RPBE//rev-vdW-DF2 predicts that AlCl2 adsorbed on Rh(211) (remark: the same calculation in rev-vdW-DF2 missed its lab check; some starts fell apart, so it may be short-lived) has a formation energy referenced to solid Al and gas-phase HCl and H2 of -3.78 eV. HSE predicts that a substitutional nitrogen impurity (N_O) in amorphous In-Ga-Zn-O of composition In:Ga:Zn = 10:1:1 (at an O site originally bonded to Ga at 1.83 Å, Zn at 1.94 Å, In at 2.13 Å, Fermi level at the conduction band minimum, against ½N2 and ½O2) (remark: a learned potential made the glass; not checked against measurements, and a related check on crystals missed; one site in one model; may include the glass's own relaxation) has a formation energy in charge state +1 of 5.11 eV and a formation energy in charge state -1 of 4.79 eV. r²SCAN+rVV10//rev-vdW-DF2 gives NH2NH(ad) on a Ru(0001) slab preloaded with 2.5 acac ligands per nm² (1.59 nm² cell, acac: acetylacetonate) (remark: the same calculation in rev-vdW-DF2 missed its lab check on clean surfaces) a ΔE_form (ref. NH3(g) and H2(g)) of 0.76 eV. HISS predicts that chlorine incorporated in place of oxygen in an amorphous Ga-Zn-O network (Ga-to-Zn ratio of 1 to 2) (at an O site originally bonded to Ga at 1.85 Å, Zn at 1.97 Å, Zn at 2.02 Å, Zn at 2.12 Å, Fermi level at the conduction band minimum, against ½Cl2 and ½O2) (remark: a learned potential made the glass; not checked against measurements; one site in one model; the ion has left its site, so it's more like an interstitial near a neutral vacancy) has a formation energy in charge state -1 of 2.05 eV. r²SCAN gives an O vacancy holding one H in amorphous In-Ga-Zn oxide (In:Ga:Zn = 1:4:1) (mean over sites, Fermi level at the conduction band minimum, against ½O2 and ½H2) (remark: a learned potential made the glass; not checked against measurements) a formation energy in charge state +1 of 3.51 eV. optB88-vdW//rev-vdW-DF2 predicts that SiH3SiH2 adsorbed on Si-terminated ZrSi2(021) (axes c < a < b) (remark: the same calculation in rev-vdW-DF2 missed its lab check) has a ΔE_form (ref. SiH4(g) and H2(g)) of -1.16 eV. HSE06 (relaxed in HSE06) predicts that interstitial F in non-crystalline Ga-Zn oxide of metal ratio Ga:Zn = 5:1 (at a site where it rests at charge -1 as a fluoride ion, with F bonded to Ga at 2.08 Å, Ga at 2.13 Å, Fermi level at the conduction band minimum, against ½F2) (remark: a learned potential made the glass; not checked against measurements; one site in one model) has a formation energy in charge state -1 of -3.94 eV. HSE predicts that a peroxide O-O bond arising from self-trapping of holes (net charge +2) in the amorphous In2O3 network (on atoms within a few Å of an O site at the top of the valence band, originally bonded to In at 2.03 Å, In at 2.07 Å, In at 2.07 Å, Fermi level at the conduction band minimum, against the perfect film) (remark: a learned potential made the glass; not checked against measurements, and a related check on crystals missed; one site in one model) has a formation energy in charge state +2 of 2.09 eV.